{"compound": "ordered In₀.₅Al₀.₅I₂", "space_group": "P2₁/m", "method": "r2SCAN+rVV10", "mean Bader charge (In) [e]": 0.68, "mean Bader charge (Al) [e]": 2.19, "mean Bader charge (I) [e]": -0.72}
{"compound": "MnPd₁₅Sb₄", "space_group": "P4/mmm", "method": "DFT (r2SCAN)", "mean Bader charge (Mn) [e]": 0.94, "mean Bader charge (Pd) [e]": -0.24, "mean Bader charge (Sb) [e]": 0.65}
{"compound": "C24H22CuN4O8", "space_group": "P-1", "method": "r2SCAN+rVV10", "mean Bader charge (N) [e]": -1.34, "mean Bader charge (H) [e]": 0.18, "mean Bader charge (Cu) [e]": 1.16, "mean Bader charge (C) [e]": 0.43, "mean Bader charge (O) [e]": -1.25}
{"compound": "Sr₂Pd₂Zn", "space_group": "Immm", "method": "DFT (r2SCAN)", "mean Bader charge (Sr) [e]": 1.29, "mean Bader charge (Pd) [e]": -1.18, "mean Bader charge (Zn) [e]": -0.20}
{"compound": "Co₃Se₈", "space_group": "R3̄", "method": "DFT (r2SCAN)", "mean Bader charge (Co) [e]": 0.55, "mean Bader charge (Se) [e]": -0.21}
{"compound": "Y₆AgAl₅", "space_group": "Cmmm", "method": "DFT (r2SCAN)", "mean Bader charge (Y) [e]": 1.41, "mean Bader charge (Ag) [e]": -1.32, "mean Bader charge (Al) [e]": -1.42}
{"compound": "Ba₂WN₃", "space_group": "P1̄", "method": "DFT (r2SCAN)", "mean Bader charge (Ba) [e]": 1.43, "mean Bader charge (W) [e]": 1.94, "mean Bader charge (N) [e]": -1.60}
{"compound": "C8H8N2Br2", "space_group": "C2/m", "method": "r2SCAN+rVV10", "mean Bader charge (C) [e]": 0.28, "mean Bader charge (H) [e]": 0.06, "mean Bader charge (N) [e]": -1.27, "mean Bader charge (Br) [e]": -0.11}